First-principles data

LaLiH2F2 (R3m) by GW (G₀W₀@PBE) → computed smallest direct gap 4.575 eV